DFT results

We ran r²SCAN on a-In-Ga-Zn-O (In:Ga:Zn = 4:2:3) containing an O_i defect (charge -1, with O bonded to Zn at 1.98 Å, In at 2.20 Å, In at 2.35 Å, In at 2.51 Å) (remark: a learned potential made the glass) and found that its AIM charge q(O) of that atom is -1.04 e.

When O interstitial in amorphous In-Zn-O (In:Zn = 2:1) (charge -1, with O bonded to Zn at 1.97 Å, Zn at 2.05 Å, In at 2.16 Å) is calculated with r²SCAN (remark: a learned potential made the glass), the AIM charge q(O) of that atom is -0.97 e.